First-principles data

Within r2SCAN+rVV10, an Ir atom (bonded to 6 C, and to 3 Ir of the surface) of intact adsorbed (1,3-cyclohexadiene)(methylcyclopentadienyl)iridium on adsorbate-free Ir (111) facet (adsorbed at an areal density of 0.98/nm²) (remark: partly dissociated, with a bond stretched by over 18%) is found to have a smallest bond length d(Ir–C) of 2.09 angstrom, an Ir-C bond length (max) of 2.30 angstrom, a shortest bond length Ir-Ir (to the surface) of 2.65 Å, a longest bond length Ir-Ir (to the surface) of 2.84 Å and a height above the topmost non-hydrogen atom of the adsorbate-free surface of 2.3 angstrom.